RbRh8Al6Te2 [P4/mmm] was studied in r2SCAN, where its surface energy of the lowest termination of the easiest face equals 0.25 J/m² and its work function of the lowest termination of the easiest face equals 1.23 eV.
The (011) surface of Li2PaBr6 [Pnnm] (slab: large) was studied in the study of adsorption in HSE06 (starting from r²SCAN+rVV10's structures), where its adsorption energy of CO by HSE06 equals -0.17 eV.